At the r2SCAN+rVV10 level, Hf3Ti7Ga3Sb3 in P-62m shows a ρ of 8.25 g cm⁻³, an energy above the convex hull of competing phases of 46 meV per atom, a cohesive energy per atom of 5.07 eV atom⁻¹ and a DOS at the Fermi level of 0.50 per eV per atom.
At the DFT (r2SCAN) level, Mn5Ga3 in #123 shows a ρ of 7.16 g cm⁻³, an energy above the convex hull of competing phases of 16 meV per atom, a cohesive energy per atom of 3.27 eV atom⁻¹ and a DOS at the Fermi level of 0.57 per eV per atom.
According to rev-vdW-DF2, TlAsO3 in #148 has a ρ of 6.56 g cm⁻³ and an energy above the convex hull of competing phases of -28 meV per atom.
According to r2SCAN+rVV10, BiSeBr in #62 has a ρ of 6.81 g cm⁻³, an energy above the convex hull of competing phases of -23 meV per atom and a cohesive energy per atom of 2.85 eV atom⁻¹. Experiment gives it a density of 6.94 g/cm³ (298 K, X-ray).
At the r2SCAN+rVV10 level, In8As7P in #216 shows a ρ of 5.51 g cm⁻³, an energy above the convex hull of competing phases of 2 meV per atom and a cohesive energy per atom of 3.24 eV atom⁻¹.
According to DFT (r2SCAN), Ti2FeIrSb2 in #160 has a ρ of 8.76 g cm⁻³, an energy above the convex hull of competing phases of 34 meV per atom, a cohesive energy per atom of 5.00 eV atom⁻¹ and a DOS at the Fermi level of 0.39 per eV per atom.
At the DFT (r2SCAN) level, Cd2SiTe4 in I-4 shows a ρ of 5.45 g cm⁻³, an energy above the convex hull of competing phases of 13 meV per atom and a cohesive energy per atom of 2.63 eV atom⁻¹.
At the DFT (r2SCAN) level, MoPd7 in #12 shows a ρ of 11.76 g cm⁻³, an energy above the convex hull of competing phases of 15 meV per atom, a cohesive energy per atom of 4.37 eV atom⁻¹ and a DOS at the Fermi level of 0.88 per eV per atom.
At the r2SCAN+rVV10 level, BaSrAu2Bi2 in #164 shows a ρ of 9.36 g cm⁻³, an energy above the convex hull of competing phases of -4 meV per atom, a cohesive energy per atom of 3.69 eV atom⁻¹ and a DOS at the Fermi level of 0.04 per eV per atom.
At the DFT (r2SCAN) level, LiU3O8 in #38 shows a ρ of 8.22 g cm⁻³, an energy above the convex hull of competing phases of 0 meV per atom and a cohesive energy per atom of 6.78 eV atom⁻¹.
At the DFT (r2SCAN) level, BaAu2S2 in #141 shows a ρ of 7.30 g cm⁻³, an energy above the convex hull of competing phases of -59 meV per atom and a cohesive energy per atom of 4.06 eV atom⁻¹.
According to r2SCAN+rVV10, LiSnTe2 in C2/c has a ρ of 5.80 g cm⁻³, an energy above the convex hull of competing phases of 21 meV per atom, a cohesive energy per atom of 3.09 eV atom⁻¹ and a DOS at the Fermi level of 0.36 per eV per atom.
According to DFT (r2SCAN), Cd2Ir2O7 in #227 has a ρ of 9.24 g cm⁻³, an energy above the convex hull of competing phases of -69 meV per atom, a cohesive energy per atom of 4.32 eV atom⁻¹ and a DOS at the Fermi level of 0.44 per eV per atom.
According to r2SCAN+U, Ca16Cr15TeO48 in #2 has a ρ of 4.53 g cm⁻³ and an energy above the convex hull of competing phases of 50 meV per atom.
At the DFT (r2SCAN) level, HoCo4Ni in #187 shows a ρ of 9.40 g cm⁻³, an energy above the convex hull of competing phases of 49 meV per atom and a DOS at the Fermi level of 0.62 per eV per atom.
At the DFT (r2SCAN) level, Mg15Hf48AuN16 in Fmm2 shows a ρ of 10.99 g cm⁻³, an energy above the convex hull of competing phases of 100 meV per atom, a cohesive energy per atom of 5.90 eV atom⁻¹ and a DOS at the Fermi level of 0.52 per eV per atom.
According to r2SCAN+rVV10, InSbSe in C2/m has a ρ of 6.19 g cm⁻³, an energy above the convex hull of competing phases of 86 meV per atom, a cohesive energy per atom of 3.07 eV atom⁻¹ and a DOS at the Fermi level of 0.24 per eV per atom.
According to r2SCAN+rVV10, Cu2ZnIn2S5 in Cm has a ρ of 4.69 g cm⁻³, an energy above the convex hull of competing phases of 12 meV per atom and a cohesive energy per atom of 3.74 eV atom⁻¹.
According to r2SCAN+rVV10, Sc2GeTe in #160 has a ρ of 5.16 g cm⁻³, a cohesive energy per atom of 4.87 eV atom⁻¹ and a DOS at the Fermi level of 0.167 per eV per atom.
At the DFT (r2SCAN) level, Hf3Pd4As4 in #6 shows a ρ of 10.61 g cm⁻³, an energy above the convex hull of competing phases of -14 meV per atom, a cohesive energy per atom of 5.12 eV atom⁻¹ and a DOS at the Fermi level of 0.08 per eV per atom.
According to DFT (r2SCAN), Zr2Ti2C3 in #12 has a ρ of 5.56 g cm⁻³, an energy above the convex hull of competing phases of 15 meV per atom, a cohesive energy per atom of 7.15 eV atom⁻¹ and a DOS at the Fermi level of 0.38 per eV per atom.
At the r2SCAN+rVV10 level, Ag2InGaSe4 in #82 shows a ρ of 5.71 g cm⁻³, an energy above the convex hull of competing phases of 1 meV per atom and a cohesive energy per atom of 3.36 eV atom⁻¹.
According to r2SCAN+rVV10, Ti3Se3S in P63/m has a ρ of 4.80 g cm⁻³, an energy above the convex hull of competing phases of -14 meV per atom, a cohesive energy per atom of 5.18 eV atom⁻¹ and a DOS at the Fermi level of 0.28 per eV per atom.
At the DFT (r2SCAN) level, MgZr3Zn4 in #229 shows a ρ of 6.38 g cm⁻³, an energy above the convex hull of competing phases of 63 meV per atom, a cohesive energy per atom of 3.32 eV atom⁻¹ and a DOS at the Fermi level of 0.81 per eV per atom.
At the DFT (r2SCAN) level, Sc7Sb2Te2 in #44 shows a ρ of 5.14 g cm⁻³, an energy above the convex hull of competing phases of 69 meV per atom, a cohesive energy per atom of 4.36 eV atom⁻¹ and a DOS at the Fermi level of 0.69 per eV per atom.
According to DFT (r2SCAN), ThGe in #62 has a ρ of 9.77 g cm⁻³, an energy above the convex hull of competing phases of 105 meV per atom, a cohesive energy per atom of 5.71 eV atom⁻¹ and a DOS at the Fermi level of 0.38 per eV per atom. In experiments on ThGe (NaCl type, Fm-3m), the density is 9.15 g/cm³ (pycnometry).
At the DFT (PBEsol) level, Ni6Zn2B in #225 shows a ρ of 8.61 g cm⁻³, an energy above the convex hull of competing phases of 31 meV per atom and a DOS at the Fermi level of 0.95 per eV per atom.
At the DFT (r2SCAN) level, NdZn3As3 in #40 shows a ρ of 6.12 g cm⁻³ and an energy above the convex hull of competing phases of -15 meV per atom.
According to DFT (r2SCAN), AgBiI4 in #74 has a ρ of 5.66 g cm⁻³, an energy above the convex hull of competing phases of 24 meV per atom and a cohesive energy per atom of 2.13 eV atom⁻¹.
According to DFT (r2SCAN), AuV47N24 in #8 has a ρ of 6.47 g cm⁻³, an energy above the convex hull of competing phases of 53 meV per atom, a cohesive energy per atom of 5.73 eV atom⁻¹ and a DOS at the Fermi level of 0.55 per eV per atom.
According to DFT (LDA), Pd5AuIn3 in #193 has a ρ of 12.28 g cm⁻³, an energy above the convex hull of competing phases of 37 meV per atom and a DOS at the Fermi level of 0.34 per eV per atom.
At the DFT (r2SCAN) level, AgIn12V3O28 in P1 shows a ρ of 6.63 g cm⁻³, an energy above the convex hull of competing phases of 104 meV per atom and a cohesive energy per atom of 4.63 eV atom⁻¹.